Simulation summary

## anatase TiO2 (space group I41/amd), Mn on Ti's site, charge -1, spin 2, about D2d symmetry, nucleus: O with 2 Ti at 1.85 to 1.92 Å and 1 Mn at 2.02 Å, 2.02 Å from the atom with the most spin, mean of 4 alike
HSE results
isotropic ¹⁷O hyperfine coupling a: -10.3 MHz
axial ¹⁷O hyperfine coupling b (A∥ = a + 2b): -0.66 MHz
quadrupole coupling eQVzz/h of ¹⁷O: -1.42 MHz
field-gradient asymmetry η: 0.22
net spin on the atom (in its Voronoi cell): 0.035 electrons
net s spin on the atom (in its PAW sphere): 0.004 electrons

## amorphous In-Ga-Zn oxide (In:Ga:Zn = 5:1:6), O atom (neighbours Zn at 1.90 Å (which has 4 O), In at 2.13 Å (6 O), In at 2.17 Å (6 O), In at 2.40 Å (6 O)), defect-free, quenched sample 7, 1 eV broadening, energy scale calibrated to ZnO's measured peak
r²SCAN with a full core hole results
remark: such values missed their lab check; a learned potential made the glass
onset of the O K-edge absorption (where the cross-section reaches 0.25 Mb): 531.88 eV
centroid of the O K-edge absorption (over 528 to 548 eV): 538.27 eV
peak energy of the O K-edge absorption (1st of 3 peaks): 534.1 eV
peak energy of the O K-edge absorption (2nd of 3 peaks): 538.7 eV
peak energy of the O K-edge absorption (3rd of 3 peaks): 545.2 eV

## gaseous CuCl(NH2), name: amidochlorocopper
G0W0@ωB97X-D3(BJ)//ωB97X-D3(BJ) results
remark: not checked against measurements
binding energy of occupied level 1 (counted from the highest, with levels of like energy grouped): 10.2 eV
binding energy of occupied level 2 (counted from the highest, with levels of like energy grouped): 10.3 eV
binding energy of occupied level 3 (counted from the highest, with levels of like energy grouped): 10.3 eV
binding energy of occupied level 4 (counted from the highest, with levels of like energy grouped): 10.6 eV
binding energy of occupied level 5 (counted from the highest, with levels of like energy grouped): 10.9 eV
binding energy of occupied level 6 (counted from the highest, with levels of like energy grouped): 11.3 eV

## bare (-111) surface of monoclinic ZrO<sub>2</sub>, gain peak (mostly the umbrella of CH3 bonded to Si) in the infrared difference spectrum (after less before, reacting groups only, field normal to the surface, 20 cm-1 line width) of the step SiMe3(NMe2) → SiMe3* + NMe2*, lateral cell size 1.3 nm²
r²SCAN+rVV10 results
remark: not checked against measurements; the product may have lower forms
infrared intensity gained (per cell, as that of one line of the same height): 13 km/mol